trimethyl trithioborate (100 °C) / B3LYP-D3(BJ) / saddle energy on oxide: 0.75 eV / reaction energy on oxide: -0.53 eV
aminogermane [(CH3)2N]2GeH2 at a temperature of 130 °C / B3LYP-D3(BJ) / saddle energy on oxide: -0.05 eV / reaction energy on oxide: -0.55 eV
SiMeEt(NCC(F)(F)F)2, 150 °C / B3LYP-D3(BJ) / saddle energy on oxide: 0.46 eV / reaction energy on oxide: -0.75 eV
GeMe2(NH2)2, 120 °C / our DFT code (PBE-D3) / saddle energy on oxide: 0.09 eV / reaction energy on oxide: -0.61 eV / log10 of the selectivity for oxide: 8.38
SiMe3(N(CC(C)(F)F)C(C)C(F)(F)F), 300 °C / B3LYP-D3(BJ) / saddle energy on oxide: 0.67 eV / reaction energy on oxide: -0.93 eV
(CH3)3GeN(CH3)2 (T = 100 °C) / B3LYP-D3(BJ) / saddle energy on oxide: 0.00 eV / reaction energy on oxide: -0.65 eV
dimethyl(methylthio)borane at 150 °C / our DFT code (PBE-D3) / saddle energy on oxide: 0.24 eV / reaction energy on oxide: -0.36 eV / log10 of the selectivity for oxide: -0.09 / log10 of the exposure that coats the hole, in Pa·s: 5.51
BMeCl(SMe), 200 °C / PySCF (B3LYP, small basis) / saddle energy on oxide: 0.53 eV / reaction energy on oxide: -0.57 eV / log10 of the exposure that coats the hole, in Pa·s: 7.44
(CH3)3SiNHCH3 at T = 240 °C / our DFT code (PBE-D3) / saddle energy on oxide: 0.29 eV / reaction energy on oxide: -0.71 eV / log10 of the selectivity for oxide: 8.02
B(CF3)Cl2 molecule at 200 °C / PySCF (B3LYP, small basis) / saddle energy on oxide: 0.21 eV / reaction energy on oxide: -0.55 eV / log10 of the selectivity for oxide: -2.79
SiH2(NMe2)(NEt2), 120 °C / B3LYP-D3(BJ) / saddle energy on oxide: 0.16 eV / reaction energy on oxide: -0.73 eV
GeH3(NCCCC), 150 °C / B3LYP-D3(BJ) / saddle energy on oxide: 0.07 eV / reaction energy on oxide: -0.41 eV
SiMe(C(F)(F)C(F)(F)F)F(NMe2), 100 °C / B3LYP-D3(BJ) / saddle energy on oxide: 0.25 eV / reaction energy on oxide: -0.64 eV
B(C(F)(F)C(F)(F)F)FCl at 150 °C / PySCF (B3LYP, small basis) / saddle energy on oxide: 0.14 eV / reaction energy on oxide: -0.58 eV / log10 of the selectivity for oxide: -2.97
Ge(CH3)2(OCH3)2 (T = 430 °C) / our DFT code (PBE-D3) / saddle energy on oxide: 0.25 eV / reaction energy on oxide: -0.20 eV / log10 of the selectivity for oxide: 1.04 / log10 of the exposure that coats the hole, in Pa·s: 4.96 / log10 of the slower surface's coated share: -0.61
SiH2Me(N(C(C)(C)C)C(C)(C)C), 200 °C / our DFT code (PBE-D3) / saddle energy on oxide: 0.07 eV / reaction energy on oxide: -1.06 eV
Me3GeNHMe at 120 °C / our DFT code (PBE-D3) / saddle energy on oxide: 0.07 eV / reaction energy on oxide: -0.57 eV / log10 of the selectivity for oxide: 10.0
GeMe(OMe)2(NHMe), 200 °C / B3LYP-D3(BJ) / saddle energy on oxide: -0.13 eV / reaction energy on oxide: -0.55 eV
(MeO)2Si(CMe3)2 reacting at 200 °C / B3LYP-D3(BJ) / saddle energy on oxide: 0.96 eV / reaction energy on oxide: -0.44 eV
SiMe2Cl2, 100 °C / B3LYP-D3(BJ) / saddle energy on oxide: 0.57 eV / reaction energy on oxide: -0.41 eV
3DMAS at 180 °C / B3LYP-D3(BJ) / saddle energy on oxide: 0.24 eV / reaction energy on oxide: -0.83 eV
GeMe(tBu)(NMe2)2, 120 °C / B3LYP-D3(BJ) / saddle energy on oxide: 0.04 eV / reaction energy on oxide: -0.69 eV
tris(dimethylamino)methylsilane at 140 °C / B3LYP-D3(BJ) / saddle energy on oxide: 0.36 eV / reaction energy on oxide: -0.87 eV
(CH3)3SiNHCH3 at T = 180 °C / B3LYP-D3(BJ) / saddle energy on oxide: 0.40 eV / reaction energy on oxide: -0.82 eV
3DMAS at 200 °C / our DFT code (PBE-D3) / saddle energy on oxide: 0.16 eV / reaction energy on oxide: -0.71 eV / log10 of the exposure that coats the hole, in Pa·s: 4.85 / log10 of the slower surface's coated share: -5.25
SiEt3(SMe), 300 °C / B3LYP-D3(BJ) / saddle energy on oxide: 1.10 eV / reaction energy on oxide: -0.80 eV
SiH3(NH2) molecule at 100 °C / B3LYP-D3(BJ) / saddle energy on oxide: 0.55 eV / reaction energy on oxide: -0.70 eV
SiCl4, 450 °C / B3LYP-D3(BJ) / saddle energy on oxide: 0.74 eV / reaction energy on oxide: -0.55 eV
GeMe3(NiPr2), 120 °C / our DFT code (PBE-D3) / saddle energy on oxide: -0.02 eV / reaction energy on oxide: -0.73 eV
MeSiH2(NMe2) at a temperature of 300 °C / PySCF (B3LYP, small basis) / saddle energy on oxide: 0.39 eV / reaction energy on oxide: -0.61 eV / log10 of the selectivity for oxide: 7.61 / log10 of the exposure that coats the hole, in Pa·s: 5.47
SiH2Cl(SMe), 300 °C / B3LYP-D3(BJ) / saddle energy on oxide: 0.57 eV / reaction energy on oxide: -0.37 eV
GeEt3(NMe2), 250 °C / our DFT code (PBE-D3) / saddle energy on oxide: 0.06 eV / reaction energy on oxide: -0.62 eV / log10 of the selectivity for oxide: 7.64 / log10 of the slower surface's coated share: -7.16